DFT results

Formula; Symmetry; System; Functional; Integrated spin magnetization in the atom's Voronoi volume [electrons]; net s-electron spin within the atom's projector augmented-wave sphere [electrons]; p contribution to the site's PAW-sphere spin magnetisation [electrons]; Nd↑ − Nd↓ in the atom's PAW sphere [electrons]
diamond cubic Si; Fd-3m; B on Si's site next to interstitial Mn, charge 0, spin 2, about Cs symmetry, nucleus: Si with 4 Si at 2.35 to 2.42 Å and 1 Mn at 2.81 Å, 2.81 Å from the atom with the most spin, mean of 2 alike; HSE06; -0.018; 0.002; -0.008; 0.002